amorphous In-Ga oxide (In:Ga = 3:1), O atom (bonded to 2 In and 1 Ga; 2.80 Å from the defect) at an O vacancy holding two H (charge +2; as one H on metal and a hydroxyl; the missing O was bonded to 2 In and 2 Ga; nearest metals Ga at 1.8 Å, In at 2.4 Å, Ga at 2.4 Å, In at 2.4 Å and Ga at 3.4 Å)
functional: r²SCAN
remark: not checked against measurements; a learned potential made the glass; without the cell's charged background, about 0.2 eV higher per unit of positive charge; with the core hole its sign may differ
initial-state chemical shift of the O 1s binding energy from its mean in the defect-free film: 0.01 eV
initial-state O 1s core-level binding energy shift relative to the same atom in the defect-free structure: 0.10 eV

a-InGaZnO (In:Ga:Zn = 1:4:1), O atom (bonded to 3 Ga and 1 Zn; 3.03 Å from the defect) at interstitial H (charge -1; as H on metal; nearest metals In at 1.8 Å, In at 3.0 Å, Ga at 3.1 Å, Ga at 3.2 Å and Ga at 3.2 Å)
functional: r²SCAN
remark: not checked against measurements; a learned potential made the glass; usually not the lowest form at this charge; includes a lasting rearrangement of the glass; without the cell's charged background, about 0.2 eV higher per unit of positive charge; with the core hole its sign may differ
initial-state chemical shift of the O 1s binding energy from its mean in the defect-free film: -0.06 eV
initial-state O 1s core-level binding energy shift relative to the same atom in the defect-free structure: 0.05 eV

a-InGaZnO (In:Ga:Zn = 2:1:1), O atom (bonded to 2 In, 1 Ga and 1 Zn; 2.83 Å from the defect) at an O vacancy (charge 0; the missing O was bonded to 1 In, 2 Ga and 1 Zn; nearest metals Ga at 1.6 Å, Ga at 1.6 Å, In at 2.2 Å, Zn at 2.4 Å and In at 3.7 Å)
functional: r²SCAN
remark: not checked against measurements; a learned potential made the glass; with the core hole its sign may differ
initial-state chemical shift of the O 1s binding energy from its mean in the defect-free film: 0.07 eV
initial-state O 1s core-level binding energy shift relative to the same atom in the defect-free structure: 0.03 eV

a-InGaZnO (In:Ga:Zn = 4:1:1), O atom (bonded to 3 In and 1 Zn; 3.04 Å from the defect) at interstitial H (charge -1; as H on metal; nearest metals Zn at 1.8 Å, In at 1.8 Å, Zn at 3.2 Å, Ga at 3.4 Å and Ga at 3.7 Å)
functional: r²SCAN
remark: not checked against measurements; a learned potential made the glass; usually not the lowest form at this charge; includes a lasting rearrangement of the glass; without the cell's charged background, about 0.2 eV higher per unit of positive charge; with the core hole its sign may differ
initial-state chemical shift of the O 1s binding energy from its mean in the defect-free film: -0.17 eV
initial-state O 1s core-level binding energy shift relative to the same atom in the defect-free structure: -0.06 eV

amorphous Ga-Zn-O with Ga:Zn = 1:1, O atom (bonded to 1 Ga and 2 Zn; 3.56 Å from the defect) (the higher in shift of 2 such) at an O vacancy holding one H (charge +1; as H on metal; the missing O was bonded to 2 Ga and 1 Zn; nearest metals Ga at 1.8 Å, Zn at 2.0 Å, Ga at 2.8 Å, Ga at 3.5 Å and Ga at 3.6 Å)
functional: r²SCAN
remark: not checked against measurements; a learned potential made the glass; without the cell's charged background, about 0.2 eV higher per unit of positive charge; with the core hole its sign may differ
initial-state chemical shift of the O 1s binding energy from its mean in the defect-free film: 0.14 eV
initial-state O 1s core-level binding energy shift relative to the same atom in the defect-free structure: 0.20 eV

amorphous Ga-Zn-O with Ga:Zn = 2:1, O atom (bonded to 2 Ga and 2 Zn; 3.65 Å from the defect) at interstitial H (charge -1; as H on metal; nearest metals Ga at 1.6 Å, Ga at 2.7 Å, Zn at 2.8 Å, Zn at 3.0 Å and Ga at 3.0 Å)
functional: r²SCAN
remark: not checked against measurements; a learned potential made the glass; usually not the lowest form at this charge; includes a lasting rearrangement of the glass; without the cell's charged background, about 0.2 eV higher per unit of positive charge; with the core hole its sign may differ
initial-state chemical shift of the O 1s binding energy from its mean in the defect-free film: -0.08 eV
initial-state O 1s core-level binding energy shift relative to the same atom in the defect-free structure: -0.01 eV

amorphous In-Zn-O with In:Zn = 2:1, O atom (bonded to 1 In and 2 Zn; 3.84 Å from the defect) at interstitial H (charge +1; as a hydroxyl; nearest metals In at 2.6 Å, In at 2.7 Å, In at 3.0 Å, In at 3.1 Å and In at 3.1 Å)
functional: r²SCAN
remark: not checked against measurements; a learned potential made the glass; includes a lasting rearrangement of the glass; without the cell's charged background, about 0.2 eV higher per unit of positive charge; with the core hole its sign may differ
initial-state chemical shift of the O 1s binding energy from its mean in the defect-free film: -0.10 eV
initial-state O 1s core-level binding energy shift relative to the same atom in the defect-free structure: 0.15 eV

a-InGaZnO (In:Ga:Zn = 1:1:4), O atom (bonded to 2 In and 2 Zn; 2.60 Å from the defect) at an O vacancy holding two H (charge 0; as two H on metals; the missing O was bonded to 2 In and 2 Zn; nearest metals In at 2.0 Å, Zn at 2.1 Å, Zn at 2.2 Å, In at 2.9 Å and Ga at 3.1 Å)
functional: r²SCAN
remark: not checked against measurements; a learned potential made the glass; with the core hole its sign may differ
initial-state chemical shift of the O 1s binding energy from its mean in the defect-free film: -0.47 eV
initial-state O 1s core-level binding energy shift relative to the same atom in the defect-free structure: 0.18 eV

amorphous Ga2O3, O atom (bonded to 3 Ga; 2.92 Å from the defect) at an O vacancy holding one H (charge -1; as H on metal; the missing O was bonded to 3 Ga; nearest metals Ga at 1.5 Å, Ga at 1.8 Å, Ga at 2.2 Å, Ga at 3.3 Å and Ga at 3.4 Å)
functional: r²SCAN
remark: not checked against measurements; a learned potential made the glass; metals trap two of the electrons; without the cell's charged background, about 0.2 eV higher per unit of positive charge; with the core hole its sign may differ
initial-state chemical shift of the O 1s binding energy from its mean in the defect-free film: 0.07 eV
initial-state O 1s core-level binding energy shift relative to the same atom in the defect-free structure: -0.27 eV

a-InGaZnO (In:Ga:Zn = 1:3:6), O atom (bonded to 1 In, 2 Ga and 1 Zn; 3.05 Å from the defect) at interstitial H (charge +1; as a hydroxyl; nearest metals Zn at 2.3 Å, Zn at 2.4 Å, Zn at 2.5 Å, Zn at 2.6 Å and In at 2.8 Å)
functional: r²SCAN
remark: not checked against measurements; a learned potential made the glass; includes a lasting rearrangement of the glass; without the cell's charged background, about 0.2 eV higher per unit of positive charge; with the core hole its sign may differ
initial-state chemical shift of the O 1s binding energy from its mean in the defect-free film: -0.19 eV
initial-state O 1s core-level binding energy shift relative to the same atom in the defect-free structure: -0.83 eV

amorphous In-Zn-O with In:Zn = 1:1, O atom (bonded to 3 In and 1 Zn; 2.54 Å from the defect) at an O vacancy holding two H (charge +2; as one H on metal and a hydroxyl; the missing O was bonded to 3 In and 1 Zn; nearest metals Zn at 1.8 Å, In at 2.2 Å, In at 2.3 Å, In at 2.8 Å and In at 3.0 Å)
functional: r²SCAN
remark: not checked against measurements; a learned potential made the glass; without the cell's charged background, about 0.2 eV higher per unit of positive charge; with the core hole its sign may differ
initial-state chemical shift of the O 1s binding energy from its mean in the defect-free film: 0.12 eV
initial-state O 1s core-level binding energy shift relative to the same atom in the defect-free structure: 0.33 eV

amorphous In-Ga oxide (In:Ga = 1:5), O atom (bonded to 3 Ga; 3.02 Å from the defect) at interstitial H (charge -1; as H on metal; nearest metals Ga at 1.5 Å, In at 2.3 Å, Ga at 2.3 Å, Ga at 3.5 Å and Ga at 3.5 Å)
functional: r²SCAN
remark: not checked against measurements; a learned potential made the glass; usually not the lowest form at this charge; includes a lasting rearrangement of the glass; without the cell's charged background, about 0.2 eV higher per unit of positive charge; with the core hole its sign may differ
initial-state chemical shift of the O 1s binding energy from its mean in the defect-free film: 0.50 eV
initial-state O 1s core-level binding energy shift relative to the same atom in the defect-free structure: -0.01 eV

amorphous In-Ga-Zn oxide (In:Ga:Zn = 1:1:2), O atom (bonded to 1 In, 1 Ga and 1 Zn; 3.80 Å from the defect) at interstitial H (charge +1; as a hydroxyl; nearest metals Zn at 2.4 Å, In at 2.6 Å, In at 2.7 Å, Zn at 2.9 Å and Zn at 3.0 Å)
functional: r²SCAN
remark: not checked against measurements; a learned potential made the glass; without the cell's charged background, about 0.2 eV higher per unit of positive charge; with the core hole its sign may differ
initial-state chemical shift of the O 1s binding energy from its mean in the defect-free film: -0.02 eV
initial-state O 1s core-level binding energy shift relative to the same atom in the defect-free structure: 0.08 eV

a-InGaZnO (In:Ga:Zn = 10:1:1), O atom (bonded to 2 In and 1 Ga; 3.57 Å from the defect) at an O vacancy with one H 2.5 Å away (charge -1; as H on metal; the missing O was bonded to 3 In and 1 Ga; the metals nearest to the vacant site are Ga at 1.6 Å, In at 2.1 Å, In at 2.2 Å, In at 2.4 Å and In at 3.6 Å)
functional: r²SCAN
remark: not checked against measurements; a learned potential made the glass; the structure isn't a minimum in HSE06; metals trap two of the electrons, and in HSE06 such forms are almost never as stable as charge +1; without the cell's charged background, about 0.2 eV higher per unit of positive charge; with the core hole its sign may differ
initial-state chemical shift of the O 1s binding energy from its mean in the defect-free film: -0.09 eV
initial-state O 1s core-level binding energy shift relative to the same atom in the defect-free structure: -0.07 eV

amorphous In-Ga oxide (In:Ga = 1:2), O atom (bonded to 2 In and 2 Ga; 2.91 Å from the defect) at an O vacancy (charge +2; the missing O was bonded to 3 Ga; nearest metals Ga at 2.2 Å, Ga at 2.6 Å, Ga at 2.6 Å, Ga at 3.1 Å and Ga at 3.2 Å)
functional: r²SCAN
remark: not checked against measurements; a learned potential made the glass; includes a lasting rearrangement of the glass; without the cell's charged background, about 0.2 eV higher per unit of positive charge; with the core hole its sign may differ
initial-state chemical shift of the O 1s binding energy from its mean in the defect-free film: -0.03 eV
initial-state O 1s core-level binding energy shift relative to the same atom in the defect-free structure: -0.27 eV

amorphous In-Ga-O with In:Ga = 1:1, O atom (bonded to 3 In and 1 Ga; 3.25 Å from the defect) at an O vacancy holding one H (charge +1; as H on metal; the missing O was bonded to 2 In and 2 Ga; nearest metals Ga at 2.1 Å, In at 2.2 Å, Ga at 2.4 Å, In at 2.9 Å and In at 3.4 Å)
functional: r²SCAN
remark: not checked against measurements; a learned potential made the glass; the structure isn't a minimum in HSE06; without the cell's charged background, about 0.2 eV higher per unit of positive charge; with the core hole its sign may differ
initial-state chemical shift of the O 1s binding energy from its mean in the defect-free film: 0.56 eV
initial-state O 1s core-level binding energy shift relative to the same atom in the defect-free structure: 0.38 eV

amorphous In-Ga-Zn oxide (In:Ga:Zn = 3:2:1), O atom (bonded to 1 In, 1 Ga and 2 Zn; 2.62 Å from the defect) at an O vacancy holding one H (charge -1; as H on metal; the missing O was bonded to 1 In, 1 Ga and 2 Zn; nearest metals Ga at 1.8 Å, Zn at 1.8 Å, In at 2.4 Å, Zn at 2.4 Å and Ga at 2.6 Å)
functional: r²SCAN
remark: not checked against measurements; a learned potential made the glass; it may ionize in a larger cell; metals trap two of the electrons, and in HSE06 such forms are almost never as stable as charge +1; without the cell's charged background, about 0.2 eV higher per unit of positive charge; with the core hole its sign may differ
initial-state chemical shift of the O 1s binding energy from its mean in the defect-free film: -0.58 eV
initial-state O 1s core-level binding energy shift relative to the same atom in the defect-free structure: -0.02 eV

amorphous Ga-Zn-O with Ga:Zn = 1:5, O atom (bonded to 4 Zn; 3.73 Å from the defect) at an O vacancy holding one H (charge +1; as H on metal; the missing O was bonded to 2 Ga and 1 Zn; nearest metals Ga at 1.9 Å, Ga at 2.0 Å, Zn at 2.6 Å, Zn at 3.0 Å and Zn at 3.4 Å)
functional: r²SCAN
remark: not checked against measurements; a learned potential made the glass; without the cell's charged background, about 0.2 eV higher per unit of positive charge; with the core hole its sign may differ
initial-state chemical shift of the O 1s binding energy from its mean in the defect-free film: -0.17 eV
initial-state O 1s core-level binding energy shift relative to the same atom in the defect-free structure: 0.02 eV

amorphous InGaZnO4 (cooled at 270 K/ps), O atom (bonded to 2 In, 1 Ga and 1 Zn; to 2 In and 1 Ga without the defect; 3.73 Å from the defect) at an O vacancy with one H 4.0 Å away (charge +1; as H on metal; the missing O was bonded to 1 In and 2 Zn; the metals nearest to the vacant site are Zn at 1.8 Å, In at 2.2 Å, Zn at 2.3 Å, In at 2.8 Å and Ga at 3.1 Å)
functional: r²SCAN
remark: not checked against measurements; a learned potential made the glass; includes a lasting rearrangement of the glass; without the cell's charged background, about 0.2 eV higher per unit of positive charge; with the core hole its sign may differ
initial-state chemical shift of the O 1s binding energy from its mean in the defect-free film: -0.06 eV
initial-state O 1s core-level binding energy shift relative to the same atom in the defect-free structure: 0.14 eV

amorphous In-Zn-O with In:Zn = 5:1, O atom (bonded to 5 In; to 4 In without the defect; 3.98 Å from the defect) at an O vacancy (charge 0; the missing O was bonded to 2 In and 1 Zn; nearest metals Zn at 1.7 Å, In at 2.1 Å, In at 2.5 Å, Zn at 2.7 Å and In at 3.0 Å)
functional: r²SCAN
remark: not checked against measurements; a learned potential made the glass; it may ionize in a larger cell; with the core hole its sign may differ
initial-state chemical shift of the O 1s binding energy from its mean in the defect-free film: -0.04 eV
initial-state O 1s core-level binding energy shift relative to the same atom in the defect-free structure: 0.03 eV

amorphous Ga-Zn-O with Ga:Zn = 5:1, O atom (bonded to 4 Ga; 3.01 Å from the defect) at an O vacancy (charge +2; the missing O was bonded to 3 Ga; nearest metals Ga at 1.8 Å, Ga at 2.0 Å, Ga at 2.4 Å, Ga at 3.2 Å and Ga at 3.2 Å)
functional: r²SCAN
remark: not checked against measurements; a learned potential made the glass; without the cell's charged background, about 0.2 eV higher per unit of positive charge; with the core hole its sign may differ
initial-state chemical shift of the O 1s binding energy from its mean in the defect-free film: 0.06 eV
initial-state O 1s core-level binding energy shift relative to the same atom in the defect-free structure: 0.20 eV

a-InGaZnO (In:Ga:Zn = 2:3:1), O atom (bonded to 2 In and 2 Ga; 3.38 Å from the defect) at an O vacancy holding one H (charge -1; as H on metal; the missing O was bonded to 1 In, 1 Ga and 2 Zn; nearest metals Zn at 1.8 Å, Zn at 1.9 Å, Ga at 2.1 Å, In at 2.4 Å and In at 3.4 Å)
functional: r²SCAN
remark: not checked against measurements; a learned potential made the glass; metals trap two of the electrons, and in HSE06 such forms are almost never as stable as charge +1; without the cell's charged background, about 0.2 eV higher per unit of positive charge; with the core hole its sign may differ
initial-state chemical shift of the O 1s binding energy from its mean in the defect-free film: 0.58 eV
initial-state O 1s core-level binding energy shift relative to the same atom in the defect-free structure: -0.24 eV

amorphous In-Zn-O with In:Zn = 1:3, O atom (bonded to 1 In and 3 Zn; 2.22 Å from the defect) at an O vacancy with one H 2.4 Å away (charge -1; as H on metal; the missing O was bonded to 1 In and 3 Zn; the metals nearest to the vacant site are In at 1.7 Å, Zn at 1.8 Å, Zn at 2.0 Å, Zn at 2.3 Å and In at 3.3 Å)
functional: r²SCAN
remark: not checked against measurements; a learned potential made the glass; it may ionize in a larger cell; metals trap two of the electrons, and in HSE06 such forms are almost never as stable as charge +1; without the cell's charged background, about 0.2 eV higher per unit of positive charge; with the core hole its sign may differ
initial-state chemical shift of the O 1s binding energy from its mean in the defect-free film: -0.07 eV
initial-state O 1s core-level binding energy shift relative to the same atom in the defect-free structure: 0.51 eV

a-InGaZnO (In:Ga:Zn = 2:1:2), O atom (bonded to 1 In, 1 Ga and 1 Zn; 3.58 Å from the defect) at an O vacancy (charge 0; the missing O was bonded to 2 In and 1 Ga; nearest metals In at 1.5 Å, In at 2.0 Å, Ga at 2.1 Å, Ga at 3.2 Å and Zn at 3.4 Å)
functional: r²SCAN
remark: not checked against measurements; a learned potential made the glass; with the core hole its sign may differ
initial-state chemical shift of the O 1s binding energy from its mean in the defect-free film: -0.64 eV
initial-state O 1s core-level binding energy shift relative to the same atom in the defect-free structure: -0.45 eV

amorphous In-Zn-O with In:Zn = 1:2, O atom (bonded to 2 In and 2 Zn; 3.37 Å from the defect) at interstitial H (charge +1; as a hydroxyl; nearest metals Zn at 2.5 Å, In at 2.6 Å, Zn at 2.6 Å, Zn at 2.6 Å and In at 3.0 Å)
functional: r²SCAN
remark: not checked against measurements; a learned potential made the glass; includes a lasting rearrangement of the glass; without the cell's charged background, about 0.2 eV higher per unit of positive charge; with the core hole its sign may differ
initial-state chemical shift of the O 1s binding energy from its mean in the defect-free film: 0.07 eV
initial-state O 1s core-level binding energy shift relative to the same atom in the defect-free structure: 0.11 eV

amorphous Ga-Zn-O with Ga:Zn = 1:2, O atom (bonded to 2 Ga and 2 Zn; 3.33 Å from the defect) at an O vacancy (charge +2; the missing O was bonded to 2 Ga and 1 Zn; nearest metals Zn at 2.8 Å, Ga at 2.9 Å, Ga at 3.0 Å, Zn at 3.0 Å and Ga at 3.3 Å)
functional: r²SCAN
remark: not checked against measurements; a learned potential made the glass; includes a lasting rearrangement of the glass; without the cell's charged background, about 0.2 eV higher per unit of positive charge; with the core hole its sign may differ
initial-state chemical shift of the O 1s binding energy from its mean in the defect-free film: 0.19 eV
initial-state O 1s core-level binding energy shift relative to the same atom in the defect-free structure: 0.04 eV

a-InGaZnO (In:Ga:Zn = 1:3:2), O atom (bonded to 1 In, 1 Ga and 1 Zn; 2.84 Å from the defect) at an O vacancy (charge 0; the missing O was bonded to 2 In, 1 Ga and 1 Zn; nearest metals In at 1.8 Å, Zn at 1.9 Å, In at 2.3 Å, Zn at 3.2 Å and Ga at 3.2 Å)
functional: r²SCAN
remark: not checked against measurements; a learned potential made the glass; includes a lasting rearrangement of the glass; with the core hole its sign may differ
initial-state chemical shift of the O 1s binding energy from its mean in the defect-free film: -0.34 eV
initial-state O 1s core-level binding energy shift relative to the same atom in the defect-free structure: 0.00 eV

a-InGaZnO (In:Ga:Zn = 2:1:3), O atom (bonded to 1 In and 3 Zn; 2.81 Å from the defect) at an O vacancy holding two H (charge +2; as one H on metal and a hydroxyl; the missing O was bonded to 3 In and 1 Zn; nearest metals In at 2.0 Å, Zn at 2.3 Å, In at 2.4 Å, In at 2.8 Å and Zn at 2.8 Å)
functional: r²SCAN
remark: not checked against measurements; a learned potential made the glass; without the cell's charged background, about 0.2 eV higher per unit of positive charge; with the core hole its sign may differ
initial-state chemical shift of the O 1s binding energy from its mean in the defect-free film: -0.28 eV
initial-state O 1s core-level binding energy shift relative to the same atom in the defect-free structure: 0.24 eV

amorphous In2O3, O atom (bonded to 4 In; 3.90 Å from the defect) at interstitial H (charge -1; as a hydroxyl; nearest metals In at 2.5 Å, In at 2.6 Å, In at 2.7 Å, In at 2.8 Å and In at 2.9 Å)
functional: r²SCAN
remark: not checked against measurements; a learned potential made the glass; it may ionize in a larger cell; metals trap two of the electrons, and in HSE06 such forms are almost never as stable as charge +1; includes a lasting rearrangement of the glass; without the cell's charged background, about 0.2 eV higher per unit of positive charge; with the core hole its sign may differ
initial-state chemical shift of the O 1s binding energy from its mean in the defect-free film: -0.33 eV
initial-state O 1s core-level binding energy shift relative to the same atom in the defect-free structure: -0.50 eV

amorphous In-Zn oxide (In:Zn = 1:5), O atom (bonded to 1 In and 3 Zn; to 1 In and 4 Zn without the defect; 3.25 Å from the defect) at an O vacancy holding one H (charge -1; as H on metal; the missing O was bonded to 1 In and 3 Zn; nearest metals Zn at 1.9 Å, Zn at 2.0 Å, Zn at 2.1 Å, In at 2.6 Å and Zn at 3.1 Å)
functional: r²SCAN
remark: not checked against measurements; a learned potential made the glass; metals trap two of the electrons, and in HSE06 such forms are almost never as stable as charge +1; without the cell's charged background, about 0.2 eV higher per unit of positive charge; with the core hole its sign may differ
initial-state chemical shift of the O 1s binding energy from its mean in the defect-free film: 0.28 eV
initial-state O 1s core-level binding energy shift relative to the same atom in the defect-free structure: -0.04 eV

a-InGaZnO (In:Ga:Zn = 3:1:1), O atom (bonded to 4 In; 3.49 Å from the defect) at an O vacancy (charge +2; the missing O was bonded to 2 In and 2 Zn; nearest metals Zn at 2.2 Å, In at 2.5 Å, Zn at 2.6 Å, In at 2.7 Å and Zn at 3.6 Å)
functional: r²SCAN
remark: not checked against measurements; a learned potential made the glass; without the cell's charged background, about 0.2 eV higher per unit of positive charge; with the core hole its sign may differ
initial-state chemical shift of the O 1s binding energy from its mean in the defect-free film: 0.78 eV
initial-state O 1s core-level binding energy shift relative to the same atom in the defect-free structure: 0.18 eV

amorphous In-Ga-O with In:Ga = 2:1, O atom (bonded to 3 In and 1 Ga; 2.45 Å from the defect) at an O vacancy holding one H (charge -1; as H on metal; the missing O was bonded to 2 In and 2 Ga; nearest metals In at 1.9 Å, Ga at 2.1 Å, In at 2.2 Å, Ga at 2.3 Å and Ga at 3.4 Å)
functional: r²SCAN
remark: not checked against measurements; a learned potential made the glass; it may ionize in a larger cell; metals trap two of the electrons, and in HSE06 such forms are almost never as stable as charge +1; includes a lasting rearrangement of the glass; without the cell's charged background, about 0.2 eV higher per unit of positive charge; with the core hole its sign may differ
initial-state chemical shift of the O 1s binding energy from its mean in the defect-free film: 0.32 eV
initial-state O 1s core-level binding energy shift relative to the same atom in the defect-free structure: 0.15 eV